| Compound | Symmetry | Method | D(EF) [per eV per atom] |
|---|---|---|---|
| orthorhombic MoNiGe | Pnma | r2SCAN | 0.47 |